monoclinic HfO2, N at an interstitial site, in its lowest form at each charge / DFT-HSE06 (remark: the supercell may bias an open shell's anisotropy; not checked against measurements) / ε(+2/+1) − E_VBM at ΔV/V = -1.5% (hydrostatic): 1.973 eV / ε(+2/+1) − E_VBM at ΔV/V = +1.5% (hydrostatic): 2.069 eV / thermodynamic transition level ε(+2/+1) relative to the valence band maximum under -2% biaxial strain in the (001) plane: 2.026 eV / thermodynamic transition level ε(+2/+1) relative to the valence band maximum under +2% biaxial strain in the (001) plane: 2.076 eV / CTL (+2/+1) referenced to the valence band edge at -1% strain, uniaxial loading along [100]: 2.015 eV / CTL (+2/+1) referenced to the valence band edge at +1% strain, uniaxial loading along [100]: 2.012 eV